{"compound": "amorphous SiO2 surface carrying 4.1 × 10¹⁴ OH/cm²", "system": "band of the Si-O stretch of OH bonded to Si (mixed with the motion of the slab's own bonds; the 2nd highest in wavenumber of 3 such; 3 modes per cell) at the reacting site after the step O-H* + O-Ru(C5H5)* → (O)2Ru* + CpH (earlier: RuCp2 binds at O-H and loses Cp as CpH), slab model with a cell area of 1.5 nm²", "method": "PBEsol", "remark": "such values missed their lab check in r2SCAN+rVV10; one small patch, and a learned potential made the glass; the product may have lower forms", "intensity-weighted average harmonic wavenumber [1/cm]": 945}
{"compound": "Al4Sb3As", "space_group": "P-43m", "system": "oxygen-for-antimony substitution (OSb), ordered alloy, at the chemical-potential limit that minimizes the defect formation energy, μ_O = -5.61 eV and μ_Sb = -0.48 eV referenced to the elements", "method": "r2SCAN+rVV10 with HSE06 band edges", "remark": "the defect may not keep this charge in a larger cell; not checked against measurements", "formation energy at the VBM for charge state -2 [eV]": 6.08}
{"compound": "a-In-Ga-O (cation ratio In:Ga = 2:1)", "system": "In atom (bonded to 6 O; 3.73 Å from the defect) at an O vacancy holding one H (charge +1; as H on metal; the missing O was bonded to 4 In; nearest metals In at 2.0 Å, In at 2.3 Å, In at 2.4 Å, In at 2.5 Å and In at 3.3 Å)", "method": "r2SCAN", "remark": "such values missed their lab check, which had only other elements; a learned potential made the glass; includes a lasting rearrangement of the glass", "¹¹⁵In NQCC (C_Q) [MHz]": 134, "quadrupolar asymmetry": 0.16}
{"compound": "threefold-coordinated Ge atom with one dangling bond and three Ge neighbours, near the interface between HfO2 and Ge(001)", "system": "0.7 Å into the Ge from interface 2, the lower (001) face of Ge against HfO2, total charge 0, reaction: Ge-H + H2O → Ge-OH + H2", "method": "HISS", "remark": "one path at one site in one model; may include a change elsewhere in the stack; not checked against measurements", "energy of the initial state with respect to a lone neutral passivated site and a free H2O molecule [eV]": -0.32, "E(TS) w.r.t. isolated passivated site (q = 0) + gas-phase H2O [eV]": 1.41, "energy of the final state with respect to the neutral passivated site alone and a free H2O molecule [eV]": -0.33}
{"compound": "2H-aluminum nitride", "system": "manganese-for-aluminum substitution (MnAl), charge -1, spin 5/2, about C3v symmetry, nucleus: Al with 4 N at 1.85 to 1.90 Å, 3.09 Å from the atom with the most spin, mean of 3 alike", "method": "HSE06", "remark": "the isotropic part lacks core polarization", "isotropic component of the aluminum-27 hyperfine interaction [MHz]": 2.48, "²⁷Al anisotropic hyperfine constant b (A∥ = a + 2b) [MHz]": 0.65}
{"compound": "zirconium-doped wurtzite AlN (6.25% of the cation sites) with 2.08% compensating cation vacancies", "system": "(0001) epitaxial film, biaxial strain of +2%, alloy modelled by one Al44Zr3N48 SQS, spatially uniform P reversal passing through hexagonal BN-like layers", "method": "r2SCAN", "remark": "the same calculation in r2SCAN+rVV10 missed its lab check; real films switch at far lower fields", "intrinsic coercive field for forward switching, from the steepest slope of the energy path [MV/cm]": 22.7, "homogeneous-switching coercive field from the path's steepest slope, backward [MV/cm]": 22.7}
{"compound": "SiCl3I(ads) on CoSi2(110) with Co/Si termination", "method": "detailed balance with unit sticking on r2SCAN+rVV10//rev-vdW-DF2", "remark": "the same calculation in rev-vdW-DF2 missed its lab check on binding energies", "log10 of the desorption rate constant in s⁻¹ at 200 °C": 8.8, "log10 of the desorption rate constant in s⁻¹ at 300 °C": 10.1, "log10 of the desorption rate constant in s⁻¹ at 400 °C": 10.9}
{"compound": "near-interface O vacancy in Al2SiO5/GaN(0001)", "system": "5.0 Å from interface 1 into the amorphous Al2SiO5, Ga-polar (0001) GaN/Al2SiO5 interface, site with 2 Al + 1 Si neighbours", "method": "HSE06", "remark": "one site in one model; one charge is only metastable; not converged with the cell's size; a lower structure may be missing; this method missed its lab check; includes rebonding", "ET,vert(+1→+2) − EV(GaN) [eV]": 0.35, "reorganisation energy released in charge state +2 after vertical charge transition from +1 [eV]": 3.02, "1D configuration coordinate offset ΔQ, charge states +2/+1 [amu^½ Å]": 9.8}
{"compound": "rutile TiO2 codoped with 1 P_Ti and 1 N_O per 16 f.u.", "system": "energetically preferred among the configurations studied, no residual stress, space group No. 8 (Cm), a ≤ b (ideal rutile host axes), monodomain at 0 K with strain held fixed", "method": "r2SCAN+rVV10 with PBEsol's Born charges and ε∞", "remark": "this method missed its lab check; the rutile cell is partly reconstructed; the rutile cell can't hold a distortion that may lower it; the cell is polar, so this may be a frozen ferroelectric's response; undoped rutile TiO2 comes out much too soft", "lowest principal static k-value": 59.0, "middle eigenvalue of the static dielectric tensor": 82.1, "static dielectric constant εs (largest principal component)": 149}
{"compound": "Ga2O3 (gallium(III) oxide)", "space_group": "C2/m", "system": "β-Ga2O3 structure, b < c < a, β = 104°, uniaxial compression along [001], all other stress components relaxed", "method": "RPBE", "true stress in compression at 0.8% strain [GPa]": 1.66, "true stress in compression at 2% strain [GPa]": 4.17, "true stress in compression at 4% strain [GPa]": 8.58, "true stress in compression at 6% strain [GPa]": 13.0, "true stress in compression at 8% strain [GPa]": 17.7, "true stress in compression at 10% strain [GPa]": 22.6}
{"compound": "the second transition state in the aqueous cleavage of the Si-O bond of Si(OH)3-OSiH3 (a cluster model of SiO2) by H3PO4", "system": "4 further explicit waters, etchant at 1 mol/L, associative path; at this point: Si-O breaks and H transfer", "method": "B3LYP-D4/C-PCM", "Si–O(leaving group) distance [Å]": 1.934, "imaginary frequency magnitude [1/cm]": 518}
{"compound": "aqueous cleavage of the Si-Sb bond of SiH2(OH)-SbH2 (a cluster model of antimony-doped silicon) by water (helped by H3PO4)", "system": "3 extra explicit H2O, [etchant] = 1 M, direct route, no adduct", "method": "ωB97M-V/SMD//B3LYP-D4", "remark": "this method missed its lab check", "electronic energy of the pre-reaction complex with respect to the separated reactants [kJ mol⁻¹]": -36.6, "electronic energy of the first transition state relative to the separated reactants (Si-O forms, Si-Sb breaks and H transfer) [kJ/mol]": 18.3, "electronic energy of intermediate IM (target bond cleaved, entering group bonded to the central atom) measured from the separated-reactant limit [kJ mol⁻¹]": -1.0, "ΔE_elec of the H-transfer transition state TS2 vs. separated reactants [kJ mol⁻¹]": 12.1, "electronic energy of the product complex relative to the isolated reactants [kJ mol⁻¹]": -100.5}
{"compound": "an adlayer of OH on Al/Ru-terminated RuAl(110)", "system": "1.01 nm² cell", "method": "RPBE//rev-vdW-DF2", "remark": "not checked against measurements; the surface itself rearranges; at best metastable in rev-vdW-DF2; lies above a mixture of thinner and denser layers in rev-vdW-DF2", "mean formation energy per adsorbate at 11.8 per nm², against H2O(g) and H2(g) [eV]": -0.13}
{"compound": "a-In-Ga-O (cation ratio In:Ga = 1:5)", "system": "Ga atom (bonded to 4 O; 3.03 Å from the defect) at an O vacancy holding two H (charge +2; as one H on metal and a hydroxyl; the missing O was bonded to 1 In and 2 Ga; nearest metals Ga at 1.8 Å, Ga at 1.9 Å, In at 2.3 Å, Ga at 3.1 Å and Ga at 3.3 Å)", "method": "HSE06 on r2SCAN geometries", "remark": "such values missed their lab check; a learned potential made the glass; the sign means little, as η is near 1", "nuclear quadrupole coupling constant C_Q of ⁷¹Ga [MHz]": -18.9}
{"compound": "amorphous In-Zn oxide (In:Zn = 1:5)", "system": "Zn atom (bonded to 4 O; 3.96 Å from the defect) at an O vacancy (charge +2; the missing O was bonded to 3 In and 1 Zn; nearest metals In at 2.3 Å, In at 2.4 Å, In at 2.7 Å, Zn at 2.8 Å and Zn at 3.2 Å)", "method": "LAK on r2SCAN geometries", "remark": "such values missed their lab check; a learned potential made the glass", "⁶⁷Zn quadrupolar coupling constant C_Q [MHz]": 42.7}
{"compound": "unterminated amorphous InGaZnO4", "system": "reaction Si2Cl6 → SiCl3* + SiCl3* (dissociative adsorption; SiCl3 = trichlorosilyl), computational cell spanning 1.16 nm^2", "method": "r2SCAN+rVV10", "remark": "one patch of a glass that a learned potential made", "calculated initial band gap Eg of the thin slab with its surface states [eV]": 1.92, "calculated thin-slab band gap including surface states with the products adsorbed [eV]": 1.96}
{"compound": "zinc blende gallium phosphide", "system": "oxygen-for-phosphorus substitution adjacent to a tellurium-for-phosphorus substitution (OP–TeP), charge +1, spin 1/2, about C1 symmetry, nucleus: Ga with 3 P at 2.36 to 2.37 Å, with the most spin", "method": "HSE06", "remark": "this charge is never the stable one; the isotropic part lacks core polarization", "gallium-69 hyperfine parameter along the principal axis of weakest coupling [MHz]": 1568, "⁶⁹Ga principal hyperfine coupling constant (second largest in magnitude) [MHz]": 1568, "gallium-69 hyperfine parameter along the principal axis of strongest coupling [MHz]": 1812}
{"compound": "the gas-phase ligand exchange HfH3Cl + BH3 → HfH4 + BH2Cl", "method": "collision-limit rate theory on ωB97M-V//ωB97X-D3(BJ)", "remark": "not checked against measurements; no saddle was found, and the real rate may be far lower; the pair may be trapped as a complex", "log₁₀ of the upper-bound fraction of reactive collisions at 100 °C (infinite-pressure limit)": -17.6, "log₁₀ of the upper-bound fraction of reactive collisions at 200 °C (infinite-pressure limit)": -14.0, "log₁₀ of the upper-bound fraction of reactive collisions at 300 °C (infinite-pressure limit)": -11.6, "log₁₀ of the upper-bound fraction of reactive collisions at 400 °C (infinite-pressure limit)": -9.9}
{"compound": "TiN(100) with Ni in place of one N atom 4.3 Å below the surface", "method": "BEEF-vdW on rescaled rev-vdW-DF2 geometries", "remark": "the same calculation in rev-vdW-DF2 missed its lab check on pure metals", "substitution energy (Ni taken from ferromagnetic solid Ni, N returned to gaseous NH3 minus 3/2 H2) [eV]": 4.30}
{"compound": "sapphire (aluminum oxide)", "system": "lanthanum-for-aluminum substitution adjacent to a lanthanum-for-aluminum substitution (LaAl–LaAl), charge -1, spin 1/2, about C1 symmetry, nucleus: Al with 6 O at 1.80 to 2.06 Å, 3.39 Å from the atom with the most spin", "method": "HSE06", "remark": "the isotropic part lacks core polarization", "²⁷Al principal hyperfine constant Aii (smallest in magnitude) [MHz]": 34.5, "intermediate-magnitude principal component of A(²⁷Al) [MHz]": 34.5, "largest-magnitude principal value of the ²⁷Al hyperfine tensor [MHz]": 38.3}
{"compound": "clean NiSi(010) slab (Miller indices referred to the Pnma cell with b shortest)", "system": "C atom (in C2H6Pt; bonded to 3 H and Pt) of reacted Pt(MeCp)Me3 (split into C2H6Pt (on Ni and Si), C6H7 (on Ni and Si) and CH3 (on Si)), adsorbed at a surface density of 0.89 × 10¹⁴ per cm²", "method": "RPBE ΔSCF on r2SCAN+rVV10 geometries", "remark": "its lab check passed, but had no case like this; the thin slab distorts; the surface is metastable, as it has a lower form; other products may be lower", "C 1s core-level binding energy (CLBE, Fermi-level reference, aligned to one measured peak) [eV]": 283.48}
{"compound": "bare Ir(111) surface", "system": "band of the C-H stretch of CH3 bonded to N (the lower in wavenumber of 2 such; 3 modes per cell) at the reacting site after the step Ti(NMe2)4 → Ti(NMe2)3* + NMe2*, slab model with a cell area of 1.0 nm²", "method": "rev-vdW-DF2", "remark": "not checked against measurements; the product may have lower forms", "infrared intensity I⊥ (per cell, field perpendicular to the surface plane) [km/mol]": 0.9}
{"compound": "rutile SnO2", "space_group": "P42/mnm", "system": "Y on Sn's site, charge 0, spin 1/2, about Cs symmetry, nucleus: Y with 6 O at 2.13 to 2.38 Å, part of the defect, 2.38 Å from the atom with the most spin", "method": "PBEsol on HSE06 geometries", "remark": "the isotropic part lacks core polarization", "A_iso(⁸⁹Y) [MHz]": 2.84, "⁸⁹Y dipolar hyperfine coupling constant T (A∥ = A_iso + 2T) [MHz]": 0.08}
{"compound": "HfO2 (hafnia)", "space_group": "Pca21", "system": "scandium-for-hafnium substitution adjacent to a zirconium-for-hafnium substitution (ScHf–ZrHf), charge 0, spin 1/2, about C1 symmetry, nucleus: Hf with 7 O at 2.02 to 2.25 Å, 2.25 Å from the atom with the most spin", "method": "PBEsol on HSE06 geometries", "remark": "the electron may be partly the host's own", "spin-up minus spin-down electron count in the atom's Voronoi cell [electrons]": -0.009}